Compound	Space group	Theory	Result
MgVSi2O6	C2/c	r2SCAN+U	stiffness coefficient c44 73.2 GPa; stiffness coefficient c55 76.8 GPa; stiffness coefficient c66 97.1 GPa; stiffness coefficient c15 25.0 GPa; stiffness coefficient c25 -4.9 GPa; stiffness coefficient c35 4.5 GPa
NiZr2Se6	C2/m	r2SCAN+rVV10	DOS(EF) 0.43 per eV per atom